Calculated properties

- hexagonal W4AlGeC2 (space group P-6m2): HSEsol density of states within about 0.2 eV of the Fermi energy 0.411 states/eV per atom, Hill-averaged shear modulus GH 110.3 GPa, VRH Young's modulus 287.2 GPa, single-crystal elastic constant C11 364.8 GPa, single-crystal elastic constant C12 117.7 GPa, single-crystal elastic constant C13 210.2 GPa
- Ag2CoAl3 (space group P3m1): r²SCAN (remark: doubtful) density of states within about 0.2 eV of the Fermi energy 0.295 states/eV per atom
- tetragonal Pd3NiAu2 (space group P4/mmm): r²SCAN density of states within about 0.2 eV of the Fermi energy 0.644 states/eV per atom, spin polarisation in the vicinity of the Fermi level -50.99 %, maximum site-projected spin moment 1.078 Bohr magnetons
- monoclinic KZr3O6 (space group Cm): LDA density of states within about 0.2 eV of the Fermi energy 0.478 states/eV per atom
- tetragonal CaCoNiPb2 (space group P4_2/mmc): LDA density of states within about 0.2 eV of the Fermi energy 0.789 states/eV per atom, spin polarisation in the vicinity of the Fermi level -19.21 %, maximum site-projected spin moment 1.015 Bohr magnetons
- tetragonal YRh2P2 (space group P4/nmm), uniaxial [001] strain of -2%: EV93 density of states within about 0.2 eV of the Fermi energy 0.545 states/eV per atom
- orthorhombic Ta3CaN (space group Cmcm): HSE06 density of states within about 0.2 eV of the Fermi energy 0.407 states/eV per atom
- Cr2FeGaN (space group P4/mmm), +1.2% biaxial strain in the (001) plane: rMS-RPBEl density of states within about 0.2 eV of the Fermi energy 0.638 states/eV per atom, spin polarisation in the vicinity of the Fermi level -29.60 %, maximum site-projected spin moment 2.045 Bohr magnetons
- Sr6Al2O (space group Fm-3m), on the lattice of Sr6In2O: r²SCAN density of states within about 0.2 eV of the Fermi energy 1.154 states/eV per atom
- monoclinic MoPtSe3Te (space group Cm): r²SCAN+D3(BJ) density of states within about 0.2 eV of the Fermi energy 0.689 states/eV per atom
- Fe3Sn (space group P63/mmc), +0.5% uniaxial strain along [1-100]: GGA-PBEsol density of states within about 0.2 eV of the Fermi energy 0.663 states/eV per atom, spin polarisation in the vicinity of the Fermi level -6.71 %, maximum site-projected spin moment 2.246 Bohr magnetons, strain energy 0.181 meV atom⁻¹, uniaxial stress σ (positive in tension) 0.747 GPa; vs expt.: unstrained Fe3Sn (D0_19, P63/mmc): ordered moment 2.27 μB (for Fe, 77 K)
- LiBi (space group Pm-3m): LDA density of states within about 0.2 eV of the Fermi energy 0.339 states/eV per atom, ⟨vF⟩ 14.40 10⁵ m/s
- cubic TiTaMoCo (space group F-43m): r²SCAN+SOC density of states within about 0.2 eV of the Fermi energy 0.526 states/eV per atom
- VF3Cl (space group Pm-3m): GGA-PBEsol (remark: doubtful: the run may have ended in a false, metastable or unconverged electronic or spin state) density of states within about 0.2 eV of the Fermi energy 1.583 states/eV per atom, spin polarisation in the vicinity of the Fermi level 13.98 %
- monoclinic RuSe4 (space group C2/m), biaxially strained by +3% in the (001) plane: r²SCAN+rVV10 density of states within about 0.2 eV of the Fermi energy 0.258 states/eV per atom, strain energy 17.28 meV atom⁻¹, ⟨σ∥⟩ (tension positive) 4.285 GPa
- Ag2CuAl3 (space group P4/mmm), on the lattice of Rh2CuAl3: r²SCAN density of states within about 0.2 eV of the Fermi energy 0.251 states/eV per atom, single-crystal elastic constant C11 174.0 GPa, single-crystal elastic constant C12 246.3 GPa, single-crystal elastic constant C13 221.9 GPa, single-crystal elastic constant C33 192.0 GPa, single-crystal elastic constant C44 67.54 GPa
- rhombohedral Cu4In2Sn (space group R-3m): vdW-DF-cx (remark: doubtful) density of states within about 0.2 eV of the Fermi energy 0.256 states/eV per atom
- Zr3Se5Te (space group R3): rev-vdW-DF2 density of states within about 0.2 eV of the Fermi energy 0.089 states/eV per atom
- orthorhombic HfTiTa2Si4 (space group Pmmm): r²SCAN+SOC density of states within about 0.2 eV of the Fermi energy 0.459 states/eV per atom
- monoclinic BaSrMgGa2Sb4 (space group Cm), with the lattice vectors of BaSrMgGa2As4: GGA-PBEsol density of states within about 0.2 eV of the Fermi energy 0.330 states/eV per atom
- Ti4TaAl5 (space group P4/mmm), -1.6% biaxial strain in the (001) plane: r²SCAN+rVV10 density of states within about 0.2 eV of the Fermi energy 0.691 states/eV per atom
- V4CrMn (space group P4/mmm): TPSS density of states within about 0.2 eV of the Fermi energy 0.850 states/eV per atom
- orthorhombic SrCuTe2 (space group Cmcm): HSE06 density of states within about 0.2 eV of the Fermi energy 0.113 states/eV per atom
- orthorhombic Si2C3 (space group Imma), +2.4% equibiaxial strain in (010), other strain components zero: HSE06+D3(BJ) (remark: doubtful: the k-mesh, or the interpolation on it, may be too coarse) density of states within about 0.2 eV of the Fermi energy 0.201 states/eV per atom
- orthorhombic RuNi3Cu4 (space group Cmm2): OFR2 density of states within about 0.2 eV of the Fermi energy 1.095 states/eV per atom, spin polarisation in the vicinity of the Fermi level -33.15 %, maximum site-projected spin moment 0.381 Bohr magnetons
- V3B2 (space group P4/mbm), +1.6% biaxial strain in the (001) plane, other dimensions held: vdW-DF3-opt2 density of states within about 0.2 eV of the Fermi energy 0.400 states/eV per atom, strain energy 9.962 meV atom⁻¹, ⟨σ∥⟩ (tension positive) 9.835 GPa
- SnMoS2Se2 (space group P-3m1): MVS density of states within about 0.2 eV of the Fermi energy 0.203 states/eV per atom
- 1T-NbS2 (space group P-3m1), uniaxial ε_[0001] = -1.5%, ε⊥ = 0: mBEEF density of states within about 0.2 eV of the Fermi energy 0.603 states/eV per atom, ⟨vF⟩ 4.496 10⁵ m/s
- tetragonal HgZr2Mo (space group P4/mmm): GGA-PBEsol density of states within about 0.2 eV of the Fermi energy 0.787 states/eV per atom, ⟨vF⟩ 3.824 10⁵ m/s
- trigonal Ta3Cr2Mo4 (space group P-3m1), uniaxial ε_[1-100] = +2.25%, ε⊥ = 0: optB88-vdW density of states within about 0.2 eV of the Fermi energy 0.629 states/eV per atom
- cubic IrAu7 (space group Fm-3m): r²SCAN density of states within about 0.2 eV of the Fermi energy 0.543 states/eV per atom, Hill-averaged shear modulus GH 15.04 GPa, VRH Young's modulus 43.86 GPa, single-crystal elastic constant C11 184.6 GPa, single-crystal elastic constant C12 170.6 GPa, single-crystal elastic constant C44 25.01 GPa
- monoclinic Ca3Zn2As4 (space group C2/m): WC density of states within about 0.2 eV of the Fermi energy 0.135 states/eV per atom